| Formula | System | Theory | Remark | Average ICOHP of the intact Ag–Ag back bonds before surface modification, for a lifted surface Ag that binds 4 added Cl [eV] | Post-modification mean ICOHP of intact back-bonds to Ag, for lifted surface Ag bonded to 4 added Cl [eV] |
|---|---|---|---|---|---|
| Cl-adsorbed Ag(100) (θ = 18.1 Cl/nm², initially adsorbate-free surface) | 1.33 nm² cell | r2SCAN+rVV10 | a rebuilt layer, which a real surface needn't reach; from a provisional projection | -0.77 | -0.34 |